Computed values

compound & case & functional & remark & E_seg relative to a substitutional site in bulk CoSi (negative if bound) [eV] \\
\hline
chlorine substituting for silicon at the coincidence interface of B20-structure CoSi(001) with ruthenium (0001) & solute on the most open Si site, 0.96 nm² per solute atom, 5:15 surface-cell match, 11.6° rotation, Ru strain 2.5% and -1.4% & r2SCAN & not checked against measurements; an idealized interface, with no sites tried inside the Ru; r2SCAN probably overstates its magnetism; may not be fully relaxed; the host has moments that may be an artifact; the interface was relaxed in a higher electronic state & -1.69 \\
phosphorus substituting for silicon at the B20 CoSi(001)–O-terminated α-quartz SiO2(0001) coincidence interface & substituting for Si 1.3 Å from the interface plane, one solute atom per 1.54 nm², matched at 8:7 surface cells, rotated by 0°, SiO2 strained by 2.9% and 1.8% & r2SCAN & not checked against measurements; an idealized interface, with no sites tried inside the SiO2; the partner has distorted; r2SCAN probably overstates its magnetism; the host has moments that may be an artifact; the interface was relaxed in a higher electronic state & -0.66 \\
Si substituting for Co at the coincidence interface of B20 CoSi(001) with TiN(001) & antisite at an Co site, 1.0 Å from the interface plane, 0.77 nm² of interface per antisite, matching 4:9 surface unit cells, rotated 0°, TiN at -2.4% and -2.4% strain & r2SCAN & not checked against measurements; an idealized interface, with no sites tried inside the TiN; r2SCAN probably overstates its magnetism; the host has moments that may be an artifact; the interface was relaxed in a higher electronic state & -1.34 \\